brucite-type Zn(OH)₂ / r²SCAN+rVV10 / net magnetic moment μ: 0.00 Bohr magnetons per atom
yttrium selenide Y₆Se₁₁ in C222, orthorhombic / r²SCAN / net magnetic moment μ: 0.00 Bohr magnetons per atom
U3Ni3Bi4 in I-43d / PBEsol / net magnetic moment μ: 0.60 Bohr magnetons per atom
zirconium gold nitride Zr₃AuN in Pm3̄m, cubic / r²SCAN / net magnetic moment μ: 0.00 Bohr magnetons per atom
BiB₂O₃F₃ in R3, rhombohedral / HSE06 / net magnetic moment μ: 0.00 Bohr magnetons per atom
scandium uranium sulfide Sc₇U₂S₁₀ in Pm, monoclinic / r²SCAN+rVV10 / net magnetic moment μ: 0.00 Bohr magnetons per atom
sodium calcium oxide Na₂CaO₂ in Pnma, orthorhombic / r²SCAN / net magnetic moment μ: 0.00 Bohr magnetons per atom
C₇H₄NCl in Pmm2, orthorhombic / r²SCAN+D4 / net magnetic moment μ: 0.00 Bohr magnetons per atom